Compound  Symmetry  Method  Bulk modulus B [GPa]
BaSr3ZnCd  Amm2, orthorhombic  PET-MAD-S 1.6 (machine-learned potential)  17
LaRhP  P63/mmc  SevenNet-0 (machine-learned potential)  121
Pt2AgAu5  I4/mmm, tetragonal  PBEsol  191
TiPdTe4  P-3m1  PET-OMat-S (machine-learned potential)  33
YGaN2  P-4m2  PET-MAD-S 1.6 (machine-learned potential)  140
Sr2CaAu  P4mm, tetragonal  SevenNet-0 (machine-learned potential)  22
Be2Zn3CdTe6  P1, triclinic  PBEsol  51
SrAuCuSi2  I-4m2, tetragonal  HSE06  91